{"formula": "ZrTa2SnSe8", "sg": "P2/m", "case": "+2% uniaxial strain along [010], other dimensions held", "xc": "HSE06", "calculated band gap [eV]": 0.00}
{"formula": "Ti₂PdAg", "sg": "#225", "xc": "PBEsol", "calculated band gap [eV]": 0.00}
{"formula": "Nb₄Fe₂NiPtSn₄", "sg": "#82", "xc": "rSCAN", "calculated band gap [eV]": 0.56}
{"formula": "WRuCu", "sg": "I4mm", "xc": "rMS-RPBEl", "calculated band gap [eV]": 0.00}